formula & space group & system & functional & remark & result \\
\hline
Si(001)-(2×1) slab with the remaining surface sites passivated by hydrogen & - & band of the antisymmetric Si-C stretch of C bonded to four Si (mixed with the rock of SiH2 bonded to C and Cl; the higher in wavenumber of 2 such; one mode per cell) at the reacting site after the step SiH2Cl2(g) → SiH2Cl* + Cl* (at the two atoms of one dimer (bare Si and bare C)), simulation cell of 2.4 nm² & DFT (PBEsol) & not checked against measurements; the product may have lower forms; rough, from few k-points & total in-plane IR intensity per cell (both components added) 710 km/mol \\
the gas-phase ligand exchange SiBr2(CH3)2 + Al(CH3)3 → SiBr(CH3)3 + Al(CH3)2Br & - & - & r2SCAN-D4//ωB97X-D3(BJ) & not checked against measurements & Δ‡H at 298 K (singlet PES, referenced to separated reactants) 80.1 kJ/mol \\
bare tetragonal W2N(001), of the β-Mo2N type & - & etch step *W + *NH2 + HF(g) → *W-F + NH3(g) (HF turning NH2 into NH3; once the site has reacted with 2 HF), 1.46 nm² cell & r2SCAN+rVV10 & not checked against measurements; the surface is metastable, as it has a lower form & E(TS) − E(adsorbed state) 0.74 eV; transition-state energy vs. reactants at infinite separation -0.19 eV; activation energy of the reverse reaction, measured from the adsorbed products 1.34 eV \\
wurtzite GaN & - & germanium on the gallium site paired with a vacant gallium site, total magnetic moment 2 μB for q = 0 and 1 μB for q = -1 & HISS & such values missed their lab check & vertical emission energy for radiative capture of an electron by the defect in charge state 0 1.43 eV; vertical optical ionization energy, electron to the conduction band, initial charge state -1 2.86 eV; Eem for hole capture at q = -1 (vertical, if radiative) 1.19 eV; vertical optical transition energy for hole ionization at q = 0 2.63 eV \\
fourth transition state in the aqueous cleavage of the Si-C bond of SiF3-C(SiH3)3 (a cluster model of SiC or SiCO) by HF2⁻ & - & 3 further explicit waters, etchant at 1 mol/L, associative path; at this point: 2 H transfers & B3LYP-D4/C-PCM & - & interatomic distance r(Si-C) for the bond to the departing group 5.921 Å; imaginary frequency magnitude 133 cm^-1 \\
ZrSiO4 & I41/amd & N on O's site & hybrid DFT (HSE06) & a further charge may be stable; the carriers may be the host's own; a charge may not be stable; not checked against measurements & maximum stable charge state, q_max 5 e \\
Si-Cl bond cleavage in Si(SiH₃)₃-Cl (cluster model of halogen-etched Si) by aqueous HF₂⁻ & - & 1 additional explicit water molecule(s), etchant 1 mol/L, associative pathway & DLPNO-CCSD(T)/CBS//B3LYP-D4 plus ωB97M-V/SMD solvation & this method missed its lab check; no saddle was found, so a constrained structure stands in for it; with so few waters the separated reactants lie too high, so the etchant seems too reactive & Gibbs free energy of TS2 (Si–Cl bond cleavage) relative to the separated reactants at 25 °C -6.8 kJ/mol \\
fluorinated bixbyite Y2O3(111), with 3.1 F per nm² & - & ligand transfer F* + TiCl4 → Cl* + TiFCl3, which hands Cl to a top Y atom (originally bonded to 3 O and 3 F), 1.94 nm² cell & r2SCAN+rVV10 & the saddle covers only part of the step & zero-point contribution to the energy of the transition state above the separated reactants -0.01 eV \\